rev-vdW-DF2 run on SiH2I adsorbed on Si-terminated IrSi(011) (axes b < a < c) precovered with 4.4 PF3 per nm², slab cell with a surface area of 1.57 nm² (remark: an adsorbed state may be short-lived) finished: shortest bond from adsorbate Si to surface Si = 2.41 Å, shortest bond from adsorbate H to surface Si = 1.81 Å, longest Si-H bond length within the adsorbate = 1.61 Å, Si-I bond length within the adsorbate = 2.49 Å
rev-vdW-DF2 run on SiIOCH3 adsorbed on Si-terminated ZrSi2(021) (c < a < b) finished: shortest bond from adsorbate Si to surface Si = 2.37 Å, shortest bond from adsorbate Si to surface Zr = 3.32 Å, C-H bond length within the adsorbate = 1.10 Å, C-O bond length within the adsorbate = 1.43 Å, O-Si bond length within the adsorbate = 1.65 Å, Si-I bond length within the adsorbate = 2.54 Å